Computed values

Crystal, Space group, Theory, Result
Al5As2P2Sb, Imm2, mTASK, orientationally averaged effective hole mass (harmonic average) 0.356 mₑ
Ta₂HfGe₂, P4/mbm, PET-MAD-S 1.6 (machine-learned potential), isotropic shear modulus μ (Hill approximation) 80.21 GPa; Young's modulus E in the Hill approximation 205.4 GPa; C11 252.8 GPa; C12 110.3 GPa; C13 103.3 GPa; C33 264.8 GPa